First-principles data

DD-PBE0 on HSE06 geometries run on rutile SnO2, N at the O position, charge +2, spin 1/2, about C1 symmetry, nucleus: Sn with 5 O at 2.02 to 2.06 Å and 1 N at 2.25 Å, 2.25 Å from the atom with the most spin (remark: this charge is never the stable one; the isotropic part lacks core polarization) finished: ¹¹⁹Sn isotropic hyperfine parameter = 175 MHz, A_dip(¹¹⁹Sn) (A∥ = A_iso + 2A_dip) = 5.09 MHz